DFT results

formula	space group	system	functional	result
C2Ca3Sn2Zr3	P-4m2	+0.5% biaxial strain in the (100) plane	PW91	DOS within ~0.2 eV of E_F 0.519 states/eV per atom
Si2SrTi	Pmc21	at 2 GPa	PW91	DOS within ~0.2 eV of E_F 0.831 states/eV per atom
AlAuO4Zn	R3m	-	PBE+D3	DOS within ~0.2 eV of E_F 0.302 states/eV per atom
As2RuSn	R3m	-	DFT-PBE	DOS within ~0.2 eV of E_F 0.649 states/eV per atom; average v_F 4.488 10⁵ m/s